PET-MAD gives the (10-11) surface of LiPd (P-6m2) a MLIP molecular adsorption energy of H2 (MLIP-relaxed structures) of -0.12 eV.